First-principles data

When MgLi₂I₄ (space group Cmmm, No. 65) is calculated with PET-OMAD-S+D3(BJ) (machine-learned potential), the heat of formation is -1.48 eV atom⁻¹. When Cd₄Mg₂S₃Se₃ (space group Cm, No. 8) is calculated with PBEsol, the heat of formation is -0.78 eV atom⁻¹.